compound	space group	method	result
LaNiPdSn$_{2}$ intermetallic	P4/nmm	r²SCAN	unscreened Drude plasma energy 4.47 eV; minimum unscreened ħω_p over polarizations 3.88 eV; ħω of the lowest plasmon 13.07 eV; quasi-static Q$_{LSPR}$ (−ε$_{1}$/ε$_{2}$) at 633 nm 0.20; solar absorptance at zero transmittance 44 %; visible light transmittance of a 10 nm film 37 %
Mg$_{5}$PtAu$_{4}$ intermetallic	P4/mmm	r²SCAN	unscreened Drude plasma energy 7.93 eV; minimum unscreened ħω_p over polarizations 7.51 eV; ħω of the lowest plasmon 14.42 eV; quasi-static Q$_{LSPR}$ (−ε$_{1}$/ε$_{2}$) at 633 nm 2.0; solar absorptance at zero transmittance 15 %; visible light transmittance of a 10 nm film 26 %
Ta$_{5}$W$_{6}$Mo intermetallic	Immm	r²SCAN	unscreened Drude plasma energy 7.19 eV; minimum unscreened ħω_p over polarizations 6.99 eV; quasi-static Q$_{LSPR}$ (−ε$_{1}$/ε$_{2}$) at 633 nm 0.23; solar absorptance at zero transmittance 35 %; visible light transmittance of a 10 nm film 24 %; energy width ΔE of the hyperbolic window 0.00 eV
Mg5In4Sn	P4/mmm	r²SCAN	unscreened Drude plasma energy 8.84 eV; minimum unscreened ħω_p over polarizations 7.27 eV; ħω of the lowest plasmon 11.78 eV; quasi-static Q$_{LSPR}$ (−ε$_{1}$/ε$_{2}$) at 633 nm 0.72; solar absorptance at zero transmittance 17 %; visible light transmittance of a 10 nm film 12 %
Ba$_{3}$Au$_{4}$As$_{4}$ (barium gold arsenide)	C2/m	r²SCAN+rVV10	unscreened Drude plasma energy 1.80 eV; minimum unscreened ħω_p over polarizations 1.44 eV; ħω of the lowest plasmon 11.83 eV; solar absorptance at zero transmittance 56 %; visible light transmittance of a 10 nm film 31 %; energy width ΔE of the hyperbolic window 0.00 eV
SrYRh$_{2}$ intermetallic	P4/mmm	r²SCAN	unscreened Drude plasma energy 5.43 eV; minimum unscreened ħω_p over polarizations 5.08 eV; ħω of the lowest plasmon 10.79 eV; quasi-static Q$_{LSPR}$ (−ε$_{1}$/ε$_{2}$) at 633 nm 0.33; solar absorptance at zero transmittance 40 %; visible light transmittance of a 10 nm film 42 %
YScNiRu intermetallic	F$\bar{4}$3m	r²SCAN	unscreened Drude plasma energy 3.98 eV; ħω of the lowest plasmon 12.25 eV; quasi-static Q$_{LSPR}$ (−ε$_{1}$/ε$_{2}$) at 633 nm 0.25; solar absorptance at zero transmittance 42 %; visible light transmittance of a 10 nm film 37 %; mean interband ε″ (800–2500 nm) 45
Fe2NiPt3	P4/mmm	r²SCAN	unscreened Drude plasma energy 6.55 eV; minimum unscreened ħω_p over polarizations 5.55 eV; ħω of the lowest plasmon 21.74 eV; quasi-static Q$_{LSPR}$ (−ε$_{1}$/ε$_{2}$) at 633 nm 0.16; solar absorptance at zero transmittance 34 %; visible light transmittance of a 10 nm film 15 %